According to HSE06@PBE, AlIn5P6 [Cm] (-3% [001] uniaxial strain) has a calculated E_gap of 1.62 eV.
At the rev-vdW-DF2 level, GeS [P6_3/mmc] shows a density of electronic states g(E) within roughly 0.2 eV on either side of the Fermi level of 0.127 states/eV per atom and a ΔE relative to Cmcm of 97.68 meV per atom.
At the LDA level, Al2GaInSb4 [Cm] shows a calculated E_gap of 0.21 eV.
According to PBE, double perovskite AgAsCl6Cs2 (-1.2% [001] uniaxial strain) has a mean atomic volume of 29.4 A^3/atom.